Calculated properties

crystal; space group; functional; heat of formation [eV per atom]; experimental value
CaRu2PN; Cmcm; r2SCAN; -0.77; -
C3H6IN3S2; C2/c, #15; r²SCAN+rVV10; -0.14; -
Ba2ZnBiSb (barium zinc bismuth antimonide); P21/m, #11; r²SCAN+rVV10; -0.97; -
Sc-Ir-Zn compound Sc3Ir2Zn3; P-62m, #189; r2SCAN; -0.62; -
SrCaO2H2Br2; P3m1, #156; r2SCAN; -2.18; -
RbTl2UCl8; P2/m; r²SCAN+rVV10; -1.77; -
Hf-Co-Ga compound Hf2Co3Ga4; Fmmm, #69; r2SCAN; -0.33; -
MgIr2In; Fm-3m; r2SCAN; -0.33; -
MgNi5As2 (magnesium nickel arsenide); Immm, #71; r2SCAN; -0.25; -
La-Ir compound La3Ir2; R-3c, #167; r2SCAN; -0.73; -
Sr-Rh-Sn compound Sr3RhSn3; C2/m, #12; r2SCAN; -0.73; -
RuHgBr2F4; C2/m, #12; r²SCAN+rVV10; -1.42; -
Sc4CS2; Cmmm, #65; r2SCAN; -1.49; -
hexagonal Mo5Si3; -; r2SCAN; -0.30; Mo5Si3 (I4/mcm): formation enthalpy = -285 kJ/mol (298 K)
FeAc4OS6; Cm, #8; r2SCAN; -2.39; -
Fe3SnV2P6O24; P1, #1; r²SCAN+U; -2.29; -
KGd2CuSe4 (potassium gadolinium copper selenide); Cmcm, #63; r²SCAN+rVV10; -1.74; -
Sc4Pd2CuIn; R-3m; r2SCAN; -0.64; -
BaFe3Ge2; P63/mmc; r2SCAN; -0.21; -
PbMgFe2O6 (lead magnesium iron oxide); R3, #146; r²SCAN+U; -1.76; -
VAsO4; P21/c, #14; r2SCAN; -1.81; -
YSc5; P-62m; r2SCAN; 0.02; -
Na4ZnBr6 (sodium zinc bromide); Cc, #9; r²SCAN+rVV10; -1.53; -
NaCuCo2F8 (sodium copper cobalt fluoride); Cmmm, #65; r²SCAN+U; -2.27; -